Task: estimate the HSE result for ordered Ge0.25Si0.75 (I-42d, No. 122).
Answer: total magnetic moment per atom 0.0 μB per atom

Q: What does r²SCAN give for BaZn(O2)2 (I-42d, No. 122)?
A: The total magnetic moment per atom is 0.0 μB per atom.

Task: estimate the r²SCAN result for titanium niobium oxide (Ti2NbO3) (P4/mmm, No. 123) (remark: the magnetic order is undecided).
Answer: total magnetic moment per atom 0.0 μB per atom

Q: What does r²SCAN give for Mg4PoSe3 (P-6m2)?
A: The total magnetic moment per atom is 0.0 μB per atom.

Task: estimate the HSE06+D3 result for chalcopyrite In0.5Ga0.5Sb.
Answer: total magnetic moment per atom 0.0 μB per atom

Q: What does r2SCAN+rVV10 give for In2SiSe4 (I222, No. 23)?
A: The total magnetic moment per atom is 0.0 μB per atom.

Task: estimate the r²SCAN result for Sc4Ta2C5 (C2/m) (remark: the magnetic order is undecided).
Answer: total magnetic moment per atom 0.1 μB per atom

Q: What does r²SCAN give for MgTe6O13 (R-3, No. 148)?
A: The total magnetic moment per atom is 0.0 μB per atom.

Task: estimate the r²SCAN result for CaTbGe3 (Pmmn) (remark: 4f moments left out).
Answer: total magnetic moment per atom 0.0 μB per atom

Task: estimate the r²SCAN result for CrNb10VAsTe15 (Pm, No. 6) (remark: the magnetic order is undecided).
Answer: total magnetic moment per atom 0.1 μB per atom

Q: What does r²SCAN give for titanium selenide (Ti5Se4) (I4/m, No. 87) (remark: the magnetic order is undecided)?
A: The total magnetic moment per atom is 0.0 μB per atom.

Task: estimate the r²SCAN result for SrCu3Al2 (Cmmm).
Answer: total magnetic moment per atom 0.0 μB per atom

Q: What does r²SCAN give for intermetallic Nb4CoGa (Pm, No. 6)?
A: The total magnetic moment per atom is 0.0 μB per atom.

Task: estimate the r²SCAN result for Mg5OsTe36O78 (P3, No. 143).
Answer: total magnetic moment per atom 0.0 μB per atom

Q: What does r²SCAN give for KSrSc6Au8Ge8 (P3, No. 143)?
A: The total magnetic moment per atom is 0.0 μB per atom.

Q: What does r²SCAN give for Sc5GeSe5 (C2/m, No. 12)?
A: The total magnetic moment per atom is 0.0 μB per atom.

Q: What does r2SCAN+rVV10 give for La4Si2PO8Cl (P21/m, No. 11)?
A: The total magnetic moment per atom is 0.0 μB per atom.

Q: What does r2SCAN+rVV10 give for nickel niobium sulfide (NiNb6S14) (R3, No. 146)?
A: The total magnetic moment per atom is 0.0 μB per atom.

Task: estimate the r²SCAN result for KZnScSeS2 (Cmc21, No. 36).
Answer: total magnetic moment per atom 0.0 μB per atom

Q: What does r²SCAN give for lead aluminum oxide (Pb2Al3O6) (C2/c, No. 15)?
A: The total magnetic moment per atom is 0.0 μB per atom.

Task: estimate the r²SCAN result for titanium silver carbide (Ti3Ag4C2) (P-3m1, No. 164).
Answer: total magnetic moment per atom 0.0 μB per atom

Task: estimate the r2SCAN+rVV10 result for Se2O5 (P21/c, No. 14).
Answer: total magnetic moment per atom 0.0 μB per atom

Task: estimate the r2SCANh result for Au2In22Ge9S44 (P-1, No. 2).
Answer: total magnetic moment per atom 0.0 μB per atom

Task: estimate the r²SCAN result for zirconium cobalt silicide (ZrCoSi) (Pnma, No. 62) (remark: the magnetic order is undecided).
Answer: total magnetic moment per atom 0.3 μB per atom

Q: What does r²SCAN give for actinium gallium nitride (AcGaN2) (Pmmn, No. 59)?
A: The total magnetic moment per atom is 0.0 μB per atom.

Task: estimate the r2SCAN+rVV10 result for Tl2Sr(SeO4)2 (R-3m, No. 166).
Answer: total magnetic moment per atom 0.0 μB per atom

Task: estimate the r²SCAN result for HfTaB2C (R3m, No. 160).
Answer: total magnetic moment per atom 0.0 μB per atom

Task: estimate the r2SCANh result for strontium yttrium bismuth selenide (Sr4YBiSe4) (I4/m, No. 87).
Answer: total magnetic moment per atom 0.0 μB per atom

Task: estimate the r²SCAN result for lithium lanthanum nickel oxide (LiLa2NiO6) (R-3, No. 148).
Answer: total magnetic moment per atom 0.1 μB per atom

Task: estimate the r2SCAN+rVV10 result for Li2ZnSiS4 (Pmn21, No. 31).
Answer: total magnetic moment per atom 0.0 μB per atom

Task: estimate the r²SCAN result for ordered Cd0.25Zn0.75In0.5Al0.5AsS (Cmm2, No. 35).
Answer: total magnetic moment per atom 0.0 μB per atom

Q: What does r²SCAN give for lanthanum oxide (La3O) (I4/mmm, No. 139)?
A: The total magnetic moment per atom is 0.0 μB per atom.